Calculated properties

At the r2SCAN molecular dynamics level, the recoil ejection of Sb from the surface of clean GaSb(110) (single trajectory, topmost Sb bonded to 3 Ga atoms of the slab and given 7.927 eV of kinetic energy along the outward normal, 1.58 nm² supercell, T = 0 K) shows a magnetisation integrated within the Sb's atomic spheres at t = 159.54 fs of 0.95 Bohr magnetons and a magnetisation integrated within the Sb's atomic spheres at t = 207.54 fs of 1.06 Bohr magnetons.